SnS<sub>2</sub> in Pa-3, cubic by PET-OMat-S+D3(BJ) (machine-learned potential) => total-energy difference E − E_Fd-3m 202.9 meV atom⁻¹
rutile GeO2 in P42/mnm by MACE-MPA-0 (machine-learned potential) => total-energy difference E − E_Fd-3m -98.04 meV atom⁻¹
β-Si<sub>3</sub>N<sub>4</sub> by DFT-PBEsol => total-energy difference E − E_Fd-3m -76.78 meV atom⁻¹
Ag<sub>2</sub>Mg in P6<sub>3</sub>/mmc, hexagonal by DFT-PBE (remark: doubtful: it includes the strain energy of another functional's geometry) => total-energy difference E − E_Fd-3m -0.34 meV atom⁻¹
AuO<sub>2</sub> in Fm-3m, cubic by DFT-r2SCAN (remark: doubtful) => total-energy difference E − E_Fd-3m 188.0 meV atom⁻¹
SnO<sub>2</sub> in P3<sub>2</sub>21, trigonal by DFT-PBE => total-energy difference E − E_Fd-3m -120.2 meV atom⁻¹
spinel V<sub>2</sub>AlO<sub>4</sub> in Fd-3m, cubic, started as Imma by MACE-MPA-0 (machine-learned potential) (remark: not the ground state) => total-energy difference E − E_Fd-3m 0.00 meV atom⁻¹
inverse spinel Ga<sub>2</sub>MgO<sub>4</sub> in Imma, orthorhombic by DFT-PBE => total-energy difference E − E_Fd-3m -8.03 meV atom⁻¹
TiS2 in P63/mmc by DFT (LDA) (remark: doubtful: it includes the strain energy of another functional's geometry) => total-energy difference E − E_Fd-3m 131.3 meV atom⁻¹
AlCd in Pm-3m, cubic by rSCAN (remark: doubtful: it includes the strain energy of another functional's geometry) => total-energy difference E − E_Fd-3m 43.92 meV atom⁻¹
beta-Sn3N4 in P63/m by PBE+D3(BJ) => total-energy difference E − E_Fd-3m 205.4 meV atom⁻¹
Cr<sub>2</sub>CuS<sub>4</sub> in C2/m, monoclinic by MACE-MPA-0 (machine-learned potential) (remark: not the ground state) => total-energy difference E − E_Fd-3m 95.66 meV atom⁻¹